aniline adsorbed on bare CoSi2(111), ending in a Si-Co-Si trilayer, adsorbed as the whole molecule, 0.91 per square nanometre by r2SCAN+rVV10 → shortest N_ads–Si_surf bond distance 1.99 Å, largest adsorption-induced change in C-N bond length 0.063 Å, largest adsorption-induced change in N-H bond length 0.014 Å, maximum adsorption-induced C–C bond length change -0.012 Å
Zr(NMe2)4 adsorbed on bare NiSi(010), in the setting Pnma, whose b is the shortest axis, adsorbed as the whole molecule, 0.44 per square nanometre by vdW-DF2 (remark: partly dissociated, with a bond stretched by over 18%; the thin slab distorts; the surface is metastable, as it has a lower form) → shortest N_ads–Si_surf bond distance 1.91 Å